First-principles data

1. Rh2VO6 (P42/mnm): r²SCAN modulus of elasticity in shear 97 GPa, elastic modulus (E) 260 GPa
2. calciborite (CaB2O4) (Pccn): r²SCAN E_f -2.94 eV atom⁻¹ [experimental value: CaB2O4 (Pbcn): formation enthalpy = -2027.1 kJ/mol (298 K)]
3. LiAl2AsS2 (I-4m2), (001) surface: r²SCAN (remark: may be polar) surface energy γ 1.33 J/m²
4. Ba7PbMn6O20 (Cm), temperature: 300: HSE06 (remark: without scattering by spins) HSE06 BTE lattice thermal conductivity κL in the best-conducting direction at 300 K 1.98 W/(m·K), average lattice thermal conductivity without isotope scattering at 300 K from the Boltzmann transport equation using HSE06 1.42 W/(m·K), lattice contribution to the a-axis thermal conductivity at 300 K (HSE06 + BTE) 0.81 W/(m·K), lattice thermal conductivity along the b axis at 300 K from the Boltzmann transport equation with HSE06 1.98 W/(m·K), phonon thermal conductivity along c at 300 K from Boltzmann transport calculations with the HSE06 hybrid functional 1.47 W/(m·K)
5. Cu2FeInSe4 (P-4m2): r²SCAN density 5.59 g/cc, energy above the lowest-energy combination of other phases 23 meV per atom, cohesive energy (E_coh) 3.57 eV atom⁻¹
6. La3Ga2Al3O12 (I41/acd): r²SCAN net magnetic moment μ 0.00 μ_B/atom
7. Sb2As2Te9 (C2221), spin-unpolarized: r²SCAN density 5.79 g/cc, cohesive energy (E_coh) 2.42 eV atom⁻¹
8. AgCd3 (I4/mmm): r²SCAN root-mean-square Fermi speed ⟨v_F²⟩^(1/2) 13.00 10⁵ m/s, a-axis plasma energy ħω_p 8.67 eV, plasma frequency ωp along b 8.67 eV, c-axis plasma frequency 8.30 eV